Calculated properties

| Crystal | Symmetry | Method | Remark | Result |
|---|---|---|---|---|
| Pm-3m Ni3Si(111) on Pm-3m LaPd3(110), fit 3 | - | r²SCAN+rVV10 | - | work of separation 3.24 J m⁻²; shortest interatomic distance across the interface 2.35 Å; ΔΦ (Ni3Si relative to LaPd3) 1.01 eV |
| Au contact to AlGaSb2(110) | - | r²SCAN with HSE06 band edges | this method failed a lab check: a barrier's change between two contacts on one III–V crystal; this method failed a lab check: a barrier's change between two nitrides or other such compounds on Si or Ge | n-type Schottky barrier 0.564 eV; p-type Schottky barrier 0.284 eV |
| HfPdSn(110) [F-43m] with a TiRu(110) [Pm-3m] overlayer | - | r²SCAN+rVV10 | this method failed a lab check: work of separation | work of separation 4.57 J m⁻² |
| HfZrO4(001) [P21] [ferroelectric hafnia (100)] covered by Mo2GaC(0001) [P63/mmc] | - | r²SCAN+rVV10 with HSE06 band edges | this method failed a lab check: a barrier's change between two metals on one substrate | n-type Schottky barrier 1.76 eV; p-type Schottky barrier 3.96 eV |
| Tb2O2Te(101) [I4/mmm]/CaF2(111) [Fm-3m] heterojunction | - | r²SCAN+rVV10 with HSE06 band edges | 4f levels left out | valence band offset (Tb2O2Te relative to CaF2) 6.17 eV; conduction band offset (Tb2O2Te relative to CaF2) -1.56 eV |
| ZnGa2Se4(100) [I-4] with a Ta2AlC(0001) [P63/mmc] overlayer, fit 2 | - | r²SCAN+rVV10 | this method failed a lab check: work of separation | work of separation 2.21 J m⁻² |
| P63/mmc MoSe2(0001) on P63/mmc BaAgP(0001) | - | r²SCAN+rVV10 with HSE06 band edges | - | valence band offset (MoSe2 relative to BaAgP) -1.23 eV; conduction band offset (MoSe2 relative to BaAgP) -0.562 eV |
| ZnSe2(100) [Pa-3] with a GdInO3(10-10) [P63cm] overlayer | - | r²SCAN+rVV10 | - | work of separation 0.783 J m⁻²; shortest interatomic distance across the interface 1.92 Å; dipole-induced potential shift at the interface -0.783 eV |
| P-31c Ti6O(0001) on Pm-3m Ni3Si(111) | - | r²SCAN+rVV10 | - | work of separation 5.23 J m⁻²; shortest interatomic distance across the interface 2.37 Å; ΔΦ (Ti6O relative to Ni3Si) -0.243 eV |
| LaNbO4(010) [C2/c] with a TlBr(110) [Pm-3m] overlayer | - | r²SCAN+rVV10 | - | work of separation 0.451 J m⁻²; shortest interatomic distance across the interface 2.62 Å; dipole-induced potential shift at the interface -0.104 eV |
| BaO2H2(001) [P21/c] with a TaN(11-20) [P-6m2] overlayer | - | r²SCAN+rVV10 | this method failed a lab check: work of separation | work of separation 1.88 J m⁻² |
| GeSe(100) [Pnma]/SnO2(101) [P42/mnm] heterojunction | - | r²SCAN+rVV10 with HSE06 band edges | - | valence band offset (GeSe relative to SnO2) 2.74 eV; conduction band offset (GeSe relative to SnO2) 1.21 eV |
| SnO/ZrNI vdW heterojunction | - | r²SCAN+rVV10 with HSE06 band edges | - | conduction band offset (SnO relative to ZrNI) 2.08 eV |
| Gd5Si3 contact to Si(111) | - | DFT-r2SCAN | - | interfacial energy 0.133 J m⁻² |
| ThOS(001) [P4/nmm]/AlGaAs2(001) [P-4m2] [zincblende (100)] heterojunction | - | r²SCAN+rVV10 with HSE06 band edges | - | valence band offset (ThOS relative to AlGaAs2) -1.80 eV; conduction band offset (ThOS relative to AlGaAs2) -1.71 eV |
| Ca(OH)2 on MoSi2N4 | - | r²SCAN+rVV10 with HSE06 band edges | this method failed a lab check: barrier for holes | valence band offset (MoSi2N4 relative to Ca(OH)2) 0.110 eV |
| Cu contact to BAs(001) | - | r²SCAN with HSE06 band edges | this method failed a lab check: a barrier's change between two contacts on one III–V crystal; this method failed a lab check: a barrier's change between two nitrides or other such compounds on Si or Ge | n-type Schottky barrier 1.43 eV; p-type Schottky barrier 0.332 eV |
| LaAlO3(110) [Pm-3m] with an ErMg(110) [Pm-3m] overlayer | - | r²SCAN+rVV10 | - | shortest interatomic distance across the interface 2.12 Å; dipole-induced potential shift at the interface 0.995 eV |
| Cu2O(110) [Pn-3m] with a Pd(100) [Fm-3m] overlayer | - | r²SCAN+rVV10 | - | shortest interatomic distance across the interface 2.23 Å; dipole-induced potential shift at the interface 0.646 eV |
| LaRh2(111) [Fd-3m] with a MnIr(101) [P4/mmm] overlayer | - | r²SCAN+rVV10 | - | work of separation 3.34 J m⁻²; shortest interatomic distance across the interface 2.61 Å; ΔΦ (MnIr relative to LaRh2) 1.91 eV |
| SiO2(100) [P41212]/InGaP2(100) [P-4m2] [zincblende (110)] heterojunction | - | r²SCAN+rVV10 with HSE06 band edges | - | valence band offset (SiO2 relative to InGaP2) -3.19 eV; conduction band offset (SiO2 relative to InGaP2) 2.58 eV |
| ScAl3N4(010) [Cm] [wurtzite (11-20)] with a NdZn(110) [Pm-3m] overlayer | - | r²SCAN+rVV10 | this method failed a lab check: work of separation | work of separation 1.62 J m⁻² |
| ZrO2(100) [P42/nmc] with an YNiBi(110) [F-43m] overlayer | - | r²SCAN+rVV10 | - | work of separation 1.40 J m⁻²; shortest interatomic distance across the interface 1.94 Å; dipole-induced potential shift at the interface 0.841 eV |
| Hf3Te2(001) [I4/mmm] with a Cr(100) [Im-3m] overlayer | - | r²SCAN+rVV10 | - | work of separation 1.19 J m⁻²; shortest interatomic distance across the interface 2.68 Å; ΔΦ (Cr relative to Hf3Te2) -0.255 eV |
| NbS2 contact to ML MoS2 | - | r²SCAN+rVV10 with HSE06 band edges | this method failed a lab check: a barrier's change between two contacts, against spectra | n-type Schottky barrier 1.72 eV; p-type Schottky barrier 0.358 eV |
| Cu(110) contact to ML SnS2 | - | r²SCAN+rVV10 with HSE06 band edges | the sheet didn't stay whole; this method failed a lab check: a barrier's change between two contacts, against spectra | n-type Schottky barrier 0.538 eV; p-type Schottky barrier 1.93 eV |
| ZnSc2O4 | #62 | a fit to the RPA's screening (on r²SCAN's bands) | - | inverse screening length 1.42 Å⁻¹ |
| Ir3Sn on top of a-HfO2 | - | r²SCAN with HSE06 band edges | a learned potential made the glass; doubtful | p-type Schottky barrier 3.38 eV |
| RuGa2(111) [Fddd] covered by Ag(100) [Fm-3m] | - | r²SCAN+rVV10 with HSE06 band edges | this method failed a lab check: a barrier's change between two metals on one substrate | n-type Schottky barrier 0.943 eV; p-type Schottky barrier -0.354 eV |
| P-3m1 Sc2C(0001) on C2/c Y2SiO5(20-1), fit 2 | - | r²SCAN+rVV10 with HSE06 band edges | this method failed a lab check: a barrier's change between two metals on one substrate | n-type Schottky barrier 1.45 eV; p-type Schottky barrier 5.11 eV |
| Ag(001)/LiF(001) (rock salt structure) stack | - | r²SCAN+rVV10 | - | interface distance d_int 2.86 Å |
| MgF2(110) [P42/mnm]/SrZnO2(001) [Pnma] heterojunction | - | r²SCAN+rVV10 with HSE06 band edges | - | valence band offset (MgF2 relative to SrZnO2) -3.78 eV; conduction band offset (MgF2 relative to SrZnO2) 2.00 eV |